| crystal | space group | method | frequency of the lowest Γ-point optical mode (negative values denote imaginary frequencies) [cm^-1] |
|---|---|---|---|
| Ag2ZnGeTe4 | I-4 | MACE-MPA-0 (machine-learned potential) | 31.18 |